Simulation summary

Compound	Symmetry	Functional	Theoretical E_gap [eV]
orthorhombic Zr₃NbTi₄Ge₄	#38	HISS	0.00